tetragonal K$_{3}$TlI$_{4}$ in I4/mmm | r2SCAN shifted to the HSE06 gap + SOC | absorption threshold for vertical transitions at α = 1 μm⁻¹: 3.01 eV | calculated absorption edge offset above E$_{g}$: 0.00 eV | absorption threshold for vertical transitions at α = 10 μm⁻¹: 3.72 eV | direct absorption coefficient at 589 nm: 0.00 per μm | limiting efficiency of a 0.5-micrometre-thick solar cell based on the direct absorption spectrum: 4.5 %
Sr2GaUO6 in P21/c | r2SCAN+U shifted to the HSE06 gap | absorption threshold for vertical transitions at α = 1 μm⁻¹: 5.48 eV | calculated absorption edge offset above E$_{g}$: 1.46 eV | absorption threshold for vertical transitions at α = 10 μm⁻¹: 5.66 eV | direct absorption coefficient at 589 nm: 0.00 per μm | limiting efficiency of a 0.5-micrometre-thick solar cell based on the direct absorption spectrum: 0.0 %
monoclinic Na$_{3}$B$_{5}$O$_{8}$S in P2$_{1}$/c | r2SCAN shifted to the HSE06 gap | absorption threshold for vertical transitions at α = 1 μm⁻¹: 5.36 eV | calculated absorption edge offset above E$_{g}$: 0.15 eV | absorption threshold for vertical transitions at α = 10 μm⁻¹: 6.25 eV | direct absorption coefficient at 589 nm: 0.00 per μm | limiting efficiency of a 0.5-micrometre-thick solar cell based on the direct absorption spectrum: 0.0 %
monoclinic Rb$_{2}$YGaBr$_{6}$ in P2$_{1}$/c | r2SCAN+rVV10 shifted to the HSE06 gap | absorption threshold for vertical transitions at α = 1 μm⁻¹: 4.09 eV | calculated absorption edge offset above E$_{g}$: 0.10 eV | absorption threshold for vertical transitions at α = 10 μm⁻¹: 4.24 eV | direct absorption coefficient at 589 nm: 0.00 per μm | limiting efficiency of a 0.5-micrometre-thick solar cell based on the direct absorption spectrum: 0.0 %
triclinic Cs$_{2}$Cr$_{2}$UO$_{9}$(NO$_{3}$)$_{2}$ in P$\bar{1}$ | r2SCAN shifted to the HSE06 gap | absorption threshold for vertical transitions at α = 1 μm⁻¹: 3.96 eV | calculated absorption edge offset above E$_{g}$: 0.00 eV | absorption threshold for vertical transitions at α = 10 μm⁻¹: 4.19 eV | direct absorption coefficient at 589 nm: 0.00 per μm | limiting efficiency of a 0.5-micrometre-thick solar cell based on the direct absorption spectrum: 0.0 %
trigonal Ac$_{3}$Al$_{2}$VO$_{9}$ in P$\bar{3}$m1 | r2SCAN+U shifted to the HSE06 gap | absorption threshold for vertical transitions at α = 1 μm⁻¹: 3.08 eV | calculated absorption edge offset above E$_{g}$: 0.19 eV | absorption threshold for vertical transitions at α = 10 μm⁻¹: 6.30 eV | direct absorption coefficient at 589 nm: 0.00 per μm | limiting efficiency of a 0.5-micrometre-thick solar cell based on the direct absorption spectrum: 1.4 %
monoclinic AgGa$_{2}$O$_{2}$(PO$_{4}$) in C2/c | r2SCAN shifted to the HSE06 gap | absorption threshold for vertical transitions at α = 1 μm⁻¹: 4.82 eV | calculated absorption edge offset above E$_{g}$: 0.88 eV | absorption threshold for vertical transitions at α = 10 μm⁻¹: 6.31 eV | direct absorption coefficient at 589 nm: 0.00 per μm | limiting efficiency of a 0.5-micrometre-thick solar cell based on the direct absorption spectrum: 0.0 %
orthorhombic KLiY$_{2}$O$_{4}$ in Cmcm | r2SCAN shifted to the HSE06 gap | absorption threshold for vertical transitions at α = 1 μm⁻¹: 5.72 eV | calculated absorption edge offset above E$_{g}$: 0.54 eV | absorption threshold for vertical transitions at α = 10 μm⁻¹: 6.11 eV | direct absorption coefficient at 589 nm: 0.00 per μm | limiting efficiency of a 0.5-micrometre-thick solar cell based on the direct absorption spectrum: 0.0 %